## amorphous Zr67Y33
r²SCAN results
remark: a learned potential made the glass; some cells are partly ordered
vibrational specific heat (harmonic, T = 500 K): 0.273 J/(g K)
vibrational specific heat (harmonic, T = 600 K): 0.274 J/(g K)

## silicon oxynitride glass (N/(N+O) = 0.3)
r²SCAN+rVV10 results
remark: a learned potential made the glass; the cells have voids
vibrational specific heat (harmonic, T = 100 K): 0.223 J/(g K)
vibrational specific heat (harmonic, T = 150 K): 0.375 J/(g K)
vibrational specific heat (harmonic, T = 200 K): 0.507 J/(g K)
vibrational specific heat (harmonic, T = 250 K): 0.621 J/(g K)
vibrational specific heat (harmonic, T = 300 K): 0.717 J/(g K)
vibrational specific heat (harmonic, T = 400 K): 0.865 J/(g K)

## amorphous Si65Mg35 oxynitride with 56% N
r²SCAN+rVV10 results
remark: a learned potential made the glass
vibrational specific heat (harmonic, T = 500 K): 0.998 J/(g K)
vibrational specific heat (harmonic, T = 600 K): 1.06 J/(g K)

## Si0.88Zr0.12Ox glass
r²SCAN+rVV10 results
remark: a learned potential made the glass
vibrational specific heat (harmonic, T = 100 K): 0.249 J/(g K)
vibrational specific heat (harmonic, T = 150 K): 0.385 J/(g K)
vibrational specific heat (harmonic, T = 200 K): 0.498 J/(g K)
vibrational specific heat (harmonic, T = 250 K): 0.593 J/(g K)
vibrational specific heat (harmonic, T = 300 K): 0.672 J/(g K)
vibrational specific heat (harmonic, T = 400 K): 0.793 J/(g K)

## ZnInSnOx glass (Zn:In:Sn = 65:25:10)
r²SCAN+rVV10 results
remark: a learned potential made the glass
vibrational specific heat (harmonic, T = 500 K): 0.495 J/(g K)
vibrational specific heat (harmonic, T = 600 K): 0.508 J/(g K)

## melt-quenched amorphous nickel-aluminum-phosphorus (80 at.% Ni, 14 at.% Al and 6 at.% P)
r²SCAN results
remark: a learned potential made the glass; some cells are partly ordered
vibrational specific heat (harmonic, T = 500 K): 0.457 J/(g K)
vibrational specific heat (harmonic, T = 600 K): 0.462 J/(g K)

## amorphous Bi69Al21Si10 oxide
r²SCAN+rVV10 results
remark: a learned potential made the glass
vibrational specific heat (harmonic, T = 500 K): 0.321 J/(g K)
vibrational specific heat (harmonic, T = 600 K): 0.331 J/(g K)

## amorphous C80Si20 at 3.101 g/cm³
r²SCAN+rVV10 results
remark: a learned potential made the glass; the glass is under strong stress
vibrational specific heat (harmonic, T = 100 K): 0.120 J/(g K)
vibrational specific heat (harmonic, T = 150 K): 0.262 J/(g K)
vibrational specific heat (harmonic, T = 200 K): 0.416 J/(g K)
vibrational specific heat (harmonic, T = 250 K): 0.566 J/(g K)
vibrational specific heat (harmonic, T = 300 K): 0.704 J/(g K)
vibrational specific heat (harmonic, T = 400 K): 0.934 J/(g K)

## Se0.6Sb0.34Ge0.06 glass
r²SCAN+rVV10 results
remark: a learned potential made the glass
vibrational specific heat (harmonic, T = 500 K): 0.264 J/(g K)
vibrational specific heat (harmonic, T = 600 K): 0.265 J/(g K)

## Se0.85Si0.15 glass
r²SCAN+rVV10 results
remark: a learned potential made the glass
vibrational specific heat (harmonic, T = 100 K): 0.228 J/(g K)
vibrational specific heat (harmonic, T = 150 K): 0.272 J/(g K)
vibrational specific heat (harmonic, T = 200 K): 0.298 J/(g K)
vibrational specific heat (harmonic, T = 250 K): 0.313 J/(g K)
vibrational specific heat (harmonic, T = 300 K): 0.323 J/(g K)
vibrational specific heat (harmonic, T = 400 K): 0.334 J/(g K)

## As0.49Te0.3Se0.21 glass
r²SCAN+rVV10 results
remark: a learned potential made the glass
vibrational specific heat (harmonic, T = 500 K): 0.268 J/(g K)
vibrational specific heat (harmonic, T = 600 K): 0.269 J/(g K)

## Si-N glass (12 at.% N, balance Si, mass density 2.424 g cm⁻³)
r²SCAN+rVV10 results
remark: a learned potential made the glass
vibrational specific heat (harmonic, T = 500 K): 0.848 J/(g K)
vibrational specific heat (harmonic, T = 600 K): 0.875 J/(g K)

## hafnium aluminum oxynitride glass (Al/(Hf+Al) = 0.24, N/(N+O) = 0.5)
r²SCAN+rVV10 results
remark: a learned potential made the glass
vibrational specific heat (harmonic, T = 100 K): 0.113 J/(g K)
vibrational specific heat (harmonic, T = 150 K): 0.168 J/(g K)
vibrational specific heat (harmonic, T = 200 K): 0.214 J/(g K)
vibrational specific heat (harmonic, T = 250 K): 0.250 J/(g K)
vibrational specific heat (harmonic, T = 300 K): 0.277 J/(g K)
vibrational specific heat (harmonic, T = 400 K): 0.313 J/(g K)

## Al0.86Mg0.14O1.43 glass
r²SCAN+rVV10 results
remark: a learned potential made the glass
vibrational specific heat (harmonic, T = 100 K): 0.228 J/(g K)
vibrational specific heat (harmonic, T = 150 K): 0.406 J/(g K)
vibrational specific heat (harmonic, T = 200 K): 0.564 J/(g K)
vibrational specific heat (harmonic, T = 250 K): 0.694 J/(g K)
vibrational specific heat (harmonic, T = 300 K): 0.797 J/(g K)
vibrational specific heat (harmonic, T = 400 K): 0.938 J/(g K)

## B-N-C glass (30 at.% N and 10 at.% C, balance B, mass density 2.279 g cm⁻³)
r²SCAN+rVV10 results
remark: a learned potential made the glass
vibrational specific heat (harmonic, T = 500 K): 1.44 J/(g K)
vibrational specific heat (harmonic, T = 600 K): 1.59 J/(g K)

## Zr0.41Si0.33Hf0.26O2 glass
r²SCAN+rVV10 results
remark: a learned potential made the glass
vibrational specific heat (harmonic, T = 100 K): 0.165 J/(g K)
vibrational specific heat (harmonic, T = 150 K): 0.253 J/(g K)
vibrational specific heat (harmonic, T = 200 K): 0.323 J/(g K)
vibrational specific heat (harmonic, T = 250 K): 0.378 J/(g K)
vibrational specific heat (harmonic, T = 300 K): 0.420 J/(g K)
vibrational specific heat (harmonic, T = 400 K): 0.477 J/(g K)